Crystal	Space group	Method	Volume [Å³ per atom]
TiNb8	C2/m	DFT (PBEsol)	17
CaMgSn2O6	R3	DFT (r2SCAN)	12
ScNbO4	C2/c	DFT (PBEsol)	11
CuAl2AsSe2	I-4m2	DFT (PBEsol)	22
Y2Ni2Se	R-3m	DFT (r2SCAN)	20
Mg8PdAu2	Immm	DFT (r2SCAN)	19
Al3Ga2N3As2	C2	DFT (r2SCAN)	15
SrNiPb3	I4mm	DFT (r2SCAN)	27